Calculated properties

SrCaNI in P-3m1, no. 164 | mTASK | m_e* 0.65 m0
CsRbCaF4 in I4mm, no. 107 | PBEsol | m_e* 0.48 m0
LaScO3 in P-6m2 | WC | m_e* 0.53 m0
K2LiScBr6 in I4/m | r2SCAN+D3(BJ)-ATM (remark: doubtful) | m_e* 2.87 m0
ZrP2O6F2 in P-3m1, no. 164 | LDA | m_e* 0.96 m0
CdAl2SeTe3 in P1, no. 1 | LDA (remark: doubtful) | m_e* 0.20 m0
RbLiCdO2 in P3m1, no. 156 | PBEsol | m_e* 0.27 m0
TiSiO4 in I-4 | rSCAN (remark: doubtful) | m_e* 3.96 m0
PbZn3Te4 in R3m | r2SCAN | m_e* 0.50 m0
Mn3HgTe4 in P1, no. 1 | r2SCAN (remark: doubtful) | m_e* 0.63 m0
Li2Ba2PAs in P-6m2, no. 187 | PBEsol (remark: doubtful) | m_e* 0.38 m0
K2NaBr3 in Immm, no. 71 | vdW-DF | m_e* 0.39 m0
BaSc2HfO6 in R3, no. 146 | r2SCAN (remark: doubtful) | m_e* 2.31 m0
Mg2SnGeS6 in R3, no. 146 | HSE06 | m_e* 0.20 m0
MgZnCdHgSe4 in I-4 | LAK | m_e* 0.14 m0
Ca4H3F5 in P-43m, no. 215 | r2SCAN (remark: doubtful) | m_e* 4.19 m0
Tl2ThSnS4 in P2/m, no. 10 | MGGAC | m_e* 0.35 m0
SrSc2O4 in Ama2, no. 40 | MS1 | m_e* 0.55 m0
CsKNa2Se2 in P4mm, no. 99 | r2SCAN | m_e* 0.28 m0
MgZnSn2Se3Te in Cm, no. 8 | vdW-DF2 | m_e* 0.26 m0
Ag2HfSeTe2 in Cmc2_1, no. 36 | HSE06 (remark: doubtful) | m_e* 0.43 m0
Cs2PtI2Br2 in Pmm2, no. 25 | LDA | m_e* 0.75 m0
RbLi2As in Fm-3m, no. 225 | vdW-DF3-opt1 | m_e* 0.16 m0
MgBeZn4Se6 in P3m1 | PBEsol+U | m_e* 0.14 m0